Calculations on gaseous MoMe(CO)⁺ (quintet, cation of: carbonyl(methyl)molybdenum) with ωB97X-D3(BJ) yield a zero-point energy of 1.142 eV, a lowest harmonic wavenumber of 78 cm-1 and a highest harmonic wavenumber of 3146 cm-1.
Calculations on iPrOH adsorbed on bare amorphous InGaZnO4 (coverage 0.86 per nm², intact) with r2SCAN+rVV10 (remark: one small patch, and a learned potential made the glass) yield a deformation energy of the surface of 0.32 eV, a deformation energy of the adsorbate of 0.10 eV, an interaction energy of the deformed adsorbate and surface of -2.24 eV and a nonlocal dispersion term of the adsorption energy of -0.28 eV.
Calculations on an In atom (bonded to 7 O; 3.87 Å from the defect) at an O vacancy (charge +2; the missing O was bonded to 2 In and 2 Zn; nearest metals Zn at 1.9 Å, In at 2.2 Å, In at 2.3 Å, Zn at 2.5 Å and In at 3.6 Å) in amorphous 3:1:2 indium-gallium-zinc oxide with r2SCAN (remark: not checked against measurements; a learned potential made the glass; without the cell's charged background, about 0.2 eV higher per unit of positive charge; with the core hole its sign may differ) yield an initial-state In 1s binding-energy shift (relative to its element's mean in the defect-free film) of 0.09 eV and an initial-state In 1s binding-energy shift (relative to the same atom without the defect) of 0.22 eV.
Calculations on Cr<sub>Al</sub> in alpha-Al<sub>2</sub>O<sub>3</sub> (0 charge state, S = 3/2, symmetry close to C3) with r2SCAN on HSE06 geometries yield a net spin on all the Al atoms of 0.03 electrons, a net spin on all the Cr atoms of 2.78 electrons and a net spin on all the O atoms of 0.19 electrons.
With ωB97M-V/SMD//B3LYP-D4 with 12 explicit outer waters plus a DLPNO-CCSD(T) correction found without them, we obtain for the ligand exchange reaction [SnCl<sub>3</sub>(H<sub>2</sub>O)<sub>3</sub>]⁺ + Cl⁻ → [SnCl<sub>4</sub>(H<sub>2</sub>O)<sub>2</sub>] + H<sub>2</sub>O in water (remark: the same calculation in ωB97M-V/SMD missed its lab check; the method's mean absolute error on like measurements is 2.3 log units) a log10 of the binding constant at 25 °C of 0.7.
With LAK on r2SCAN geometries, we obtain for a Zn atom (neighbours O at 1.96, 2.00, 2.02 and 2.06 Å; H at 1.80 Å; nearest metal In at 3.01 Å; 1.8 Å from the defect) at interstitial H (charge 0; as H on metal; nearest metals Zn at 1.7 Å, Zn at 1.8 Å, Zn at 2.9 Å, In at 3.1 Å and Zn at 3.2 Å) in amorphous In-Zn oxide (In:Zn = 1:2) (remark: a learned potential made the glass; this form is never the stable one in HSE06) a net s spin on the atom (in its PAW sphere) of -0.008 electrons, a net p spin on the atom (in its PAW sphere) of -0.001 electrons and a net d spin on the atom (in its PAW sphere) of 0.058 electrons.
Calculations on the acid hydrolysis of the Si–Br bond in Si(SiH<sub>3</sub>)<sub>3</sub>–Br (a cluster model of halogen-etched silicon) by H<sub>3</sub>O⁺ in aqueous solution (microsolvated by 3 extra waters, 1 mol/L etchant, associative route) with LC-ωPBE-D3(BJ)/SMD//B3LYP-D4 (remark: this method missed its lab check; no saddle was found, so a constrained structure stands in for it; probably too high, as the hydronium must stay beside the bond) yield a Gibbs energy of the first transition state relative to the separated reactants (Si-O forms, 25 °C) of 62.1 kJ/mol and a Gibbs energy of the second transition state relative to the separated reactants (Si-Br breaks and H transfer, 25 °C) of 92.4 kJ/mol.
Calculations on Ca and Ti co-doped wurtzite AlN (4.17% and 4.17% of cation sites, respectively) (σ = 0, single SQS configuration, Al<sub>44</sub>Ca<sub>2</sub>Ti<sub>2</sub>N<sub>48</sub>) with r2SCAN+rVV10 yield a density of 3.297 g/cm³, an effective polar phonon frequency (perpendicular to c) of 653 cm-1 and an effective polar phonon frequency (along c) of 589 cm-1.
With HSE06, we obtain for Mg on Si's site next to a vacancy of O in alpha-quartz SiO2 (P3221) (in its lowest form at each charge) (remark: the supercell may bias an open shell's anisotropy; its two charges lie on unlike sites or axes; it may have changed its form; not checked against measurements) a transition level above the valence band top at a hydrostatic volume change of +1.5% (0/-1) of 4.881 eV and a transition level above the valence band top at +1% strain under uniaxial stress along [100] in the most favourable orientation (0/-1) of 4.860 eV.
Calculations on the reaction NH2* → NH* + H* (decomposition of an adsorbed fragment; the group's H moves to a surface C atom that is two bonds from its site) at two neighbouring atoms of a step's edge (C-NH2 and bare C) on H-precovered 4H-SiC(0001) surface with bilayer steps, bare only where the reaction needs open sites (lateral cell area of 2.62 nm²) with transition-state theory on RPBE//r2SCAN+rVV10 (remark: r2SCAN+rVV10 missed its lab check on barriers; the reference surface relaxed to a lower form) yield a log10 of the rate constant of crossing the barrier in s⁻¹ (1100 °C) of 9.5, a log10 of the rate constant of crossing the barrier in s⁻¹ (1350 °C) of 10.0 and a log10 of the rate constant of crossing the barrier in s⁻¹ (1600 °C) of 10.4.
Calculations on the dissociation of gaseous ZnCl(OSiH<sub>3</sub>) into ZnCl and SiH<sub>3</sub>O with CCSD(T)//ωB97X-D3(BJ) (remark: not checked against measurements) yield a bond dissociation energy at 0 K of 4.62 eV.
With r2SCAN+rVV10, we obtain for a surface N atom (bonded to H and 2 Si; donating an H bond to N; 2.2 Å below the surface's top heavy atom; one of 5 alike) of a-Si<sub>3</sub>N<sub>4</sub> with 4.3 NH<sub>2</sub> sites and 4.3 NH sites per nm² of surface (remark: one small patch, and a learned potential made the glass; the surface is metastable, as it has a lower form) a bond length N-H of 1.02 Å, a shortest bond length N-Si of 1.71 Å, a longest bond length N-Si of 1.74 Å and a hydrogen-bond length from H to its acceptor (donated to N) of 2.04 Å.
With binary-encounter-Bethe (BEB) theory on Hartree-Fock orbitals with an ωB97M-V threshold, we obtain for gaseous AlHPh (name: hydrido(phenyl)aluminium) (remark: not checked against measurements) a peak total electron-impact ionization cross section of 16.4 Å² and an electron energy at the peak of the ionization cross section of 67 eV.
With DD-RSH-CAM, we obtain for Mg<sub>i</sub> in 2H-WS<sub>2</sub> (P6<sub>3</sub>/mmc, #194) (remark: a further charge may be stable; a lower state may be missing; this method missed its lab check) a highest stable charge of 2 e and a lowest stable charge of 0.00 e.
With r2SCAN, we obtain for an O atom (bonded to 4 In; 2.76 Å from the defect) at interstitial H (charge -1; as a hydroxyl; nearest metals In at 2.4 Å, In at 2.5 Å, In at 2.6 Å, In at 2.8 Å and In at 3.1 Å) in a-In<sub>2</sub>O<sub>3</sub> (remark: such values missed their lab check; a learned potential made the glass; the structure isn't a minimum in HSE06; metals trap two of the electrons, and in HSE06 such forms are almost never as stable as charge +1; includes a lasting rearrangement of the glass) a quadrupole coupling C_Q of ¹⁷O of 5.65 MHz and a field-gradient asymmetry η of 0.66.
With ωB97M-V/C-PCM//B3LYP-D4, we obtain for the aqueous Si(OSiH<sub>3</sub>)(OH)<sub>2</sub>-OSiH<sub>3</sub> + H<sub>3</sub>PO<sub>4</sub> reaction (Si–O cleavage, SiO<sub>2</sub> cluster model) (3 extra explicit H2O, [etchant] = 1 M, associative alternative to the lowest pathway found) (remark: this method missed its lab check) a Gibbs energy barrier at 25 °C (largest rise from the reactants or any minimum reached first) of 88.5 kJ/mol.
Calculations on Al<sub>0.67</sub>Sc<sub>0.33</sub>N:La (16.7 cat%), layered hexagonal structure with the layers fixed flat (-1% biaxial strain relative to the wurtzite phase's (0001) plane, one Al<sub>24</sub>Sc<sub>16</sub>La<sub>8</sub>N<sub>48</sub> SQS cell) with r2SCAN+rVV10 (remark: not checked against measurements) yield a lattice constant a of 3.383 Å and a lattice constant c of 4.919 Å.
With HSE06 ΔSCF on r2SCAN+rVV10 geometries, we obtain for a Mg atom (bonded to 6 C, and to 2 O of the surface) of intact adsorbed MgCp2 on OH-terminated amorphous HfO<sub>2</sub> (6.7 OH nm⁻²) (θ = 0.84 nm⁻²) (remark: its lab check passed, but had no case like this; one small patch, and a learned potential made the glass; partly dissociated, with a bond stretched by over 18%; its calibration, in a metal, may not carry over) a core-level Mg 2p3/2 binding energy (from the vacuum level of the adsorbate-free surface, calibrated to one measured line) of 54.71 eV.
With r2SCAN, we obtain for the V<sub>O</sub>–V<sub>Y</sub> center in cubic Y<sub>2</sub>O<sub>3</sub> (energetically preferred configuration in each charge state) (remark: the supercell may bias an open shell's anisotropy; not checked against measurements) a lowest principal value of the elastic dipole (positive if it expands the crystal) (charge -2, Fermi level at the valence band top) of 4.9 eV, a middle principal value of the elastic dipole (positive if it expands the crystal) (charge -2, Fermi level at the valence band top) of 7.1 eV and a highest principal value of the elastic dipole (positive if it expands the crystal) (charge -2, Fermi level at the valence band top) of 14.9 eV.
With r2SCAN with a full core hole, we obtain for an O atom (neighbours Zn at 1.88 Å (which has 4 O), In at 2.13 Å (5 O), In at 2.26 Å (6 O), In at 2.48 Å (6 O)) in amorphous 1:1:2 indium-gallium-zinc oxide (quenched structure 2, no defects, broadening of 1 eV, energy axis shifted so the ZnO peak matches experiment) (remark: not checked against measurements; a learned potential made the glass) a peak cross-section of the O K-edge absorption (1st of 4 peaks) of 0.86 Mb, a peak cross-section of the O K-edge absorption (2nd of 4 peaks) of 0.63 Mb, a peak cross-section of the O K-edge absorption (3rd of 4 peaks) of 0.47 Mb and a peak cross-section of the O K-edge absorption (4th of 4 peaks) of 0.41 Mb.
With ωB97M-V//ωB97X-D3(BJ), we obtain for gaseous CrOBr (name: bromooxochromium) (remark: not checked against measurements; spin-contaminated) a vertical ionization energy of 9.42 eV.
With PBEsol, we obtain for adsorbed atomic H on the (0001) surface of Ru (P63/mmc) (unreconstructed, with the B step (close-packed, with a triangular microfacet), on the vicinal (01-19) surface with terraces 10.5 Å wide on average, between A and B steps in turn, one H per 8.1 Å of step, with H in the terrace's middle, bonded to 1 Ru of the terrace) (remark: not checked against measurements; on a coarse k-mesh; may be a saddle) an energy above its best site in the terrace's middle of 0.49 eV.
Calculations on interstitial Mo in amorphous SiBCN containing 8% H (defect charge +4, energetically preferred site of each cell, arithmetic mean over cells) with r2SCAN (remark: this method missed its lab check; the glass is a bond-switching model; the guest binds to a flaw of the glass in some cells) yield a distance from Mo to its nearest atom of 2.01 Å.
Calculations on SiHCl<sub>2</sub>(a) → SiHCl(a) + Cl(a) on the W(110) facet with rev-vdW-DF2 (remark: this method missed its lab check; the saddle is mainly another motion than the bond's breaking) yield an activation barrier from the adsorbed reactant of 0.02 eV.
Calculations on interstitial Na in 2H-MoS2 (P63/mmc) (in the growth that favours it most, with chemical potentials relative to the elements of -1.31 eV for Na) with r2SCAN+rVV10 with HSE06 band edges + a hydrogenic model with r2SCAN's band mass (remark: a lower state may be missing; not checked against measurements) yield a formation energy with Fermi level at valence band top (charge 0) of 1.43 eV.
With G0W0 from r2SCAN + r2SCAN relaxation energies, we obtain for Si<sub>Zr</sub> in baddeleyite (ZrO<sub>2</sub>) (remark: the host's gap may be too narrow; not converged with the cell's size; not checked against measurements) a transition level above valence band (-1/-2) of 5.06 eV.
With HSE06 + Boltzmann transport with a constant mean free path, we obtain for orthorhombic Y<sub>2</sub>Ni<sub>2</sub>Ga (Immm, #71) (structure optimized with r2SCAN, axes chosen so that c > b > a) (remark: not checked against measurements) a transverse orbital magnetoresistance Δρ/ρ (averaged over three axes, with field times mean free path at 100 T nm) of 1.7 %, a transverse orbital magnetoresistance Δρ/ρ (averaged over three axes, with field times mean free path at 1000 T nm) of 37 %, a longitudinal orbital magnetoresistance Δρ/ρ (averaged over three axes, with field times mean free path at 100 T nm) of 0.80 % and a longitudinal orbital magnetoresistance Δρ/ρ (averaged over three axes, with field times mean free path at 1000 T nm) of 16 %.
Calculations on the Σ11 (441)/(-2-25)[1-10] asymmetric tilt grain boundary in rock-salt TiN with r2SCAN + Landauer transport (remark: this method missed its lab check on pure metals' clean boundaries; may not be converged) yield a specific resistance of 1.86 fΩ m², a mean electron reflection probability (incident from the (441) grain) of 70.5 %, a mean electron reflection probability (incident from the (-2-25) grain) of 70.0 % and a Landauer conductance per area of 0.3770 ×10¹⁵ S/m².
Calculations on an unsupported 8-cation-layer (101) slab cleaved from ferroelectric o-Hf<sub>0.5</sub>Zr<sub>0.5</sub>O<sub>2</sub> (Pca21) (P along c, Hf and Zr ordered on alternate planes, 3 NH substituted for as many O per 37 Å² on each face) with HSE06 on r2SCAN+rVV10 geometries (remark: not checked against measurements; it may have no barrier to the lower form; sensitive to the arrangement of H; only metastable; the k-mesh can miss a band edge) yield an electron affinity (from the bulk band edge, polarization's positive face) of 0.08 eV and an electron affinity (from the bulk band edge, polarization's negative face) of 2.08 eV.
With TASK on r2SCAN geometries, we obtain for P6_3mc GaN with a substitutional Zn_Ga concentration of 9.2×10²⁰ cm⁻³ (2.08% of Ga sites) (periodically doped with neutral impurities, r2SCAN cell parameters from before doping, excluding SOC) (remark: not checked against measurements) a Fermi level below the valence band edge (undoped host with as many holes in rigid bands) of 0.136 eV and a density of states at the Fermi level (undoped host with as many holes in rigid bands) of 1.1e+22 per eV per cm³.
Calculations on the first transition state in the aqueous cleavage of the Si-N bond of Si(OH)3-NH2 (a cluster model of silicon nitride) by H3PO4 (3 further explicit waters, etchant at 1 mol/L, associative path; at this point: Si-O forms) with ωB97M-V/SMD//B3LYP-D4 yield a Si-N Wiberg bond order (bond to the leaving group) of 0.54, an intrinsic atomic orbital charge on the central Si of 1.92 e, an intrinsic atomic orbital charge on the leaving N of -0.79 e and a Si-O Wiberg bond order (forming bond) of 0.07.
With r2SCAN, we obtain for N at the Σ13 (510)[001] symmetric tilt grain boundary in bcc Mo (interstitial, 3.95 solute atoms per nm²) a shortest N-Mo distance of 2.07 Å, a Bader charge of the N solute of -1.55 e and an expansion normal to the boundary, relative to the clean one of 0.23 Å.